Within PET-OMAD-S+D3(BJ) (machine-learned potential), an atomically thin sheet of SnO (#31) (number of layers: 2) is found to have a cleavage energy of 0.6 J m⁻².
SnCuAs₂ (#122) was studied in GGA-PBE, where its lattice parameter along the a axis equals 5.824 angstrom, its unit-cell edge length c equals 11.67 angstrom, its crystallographic density D_x equals 5.575 g/cm^3, its mean NN distance equals 2.460 angstrom and its shortest interatomic distance equals 2.390 angstrom.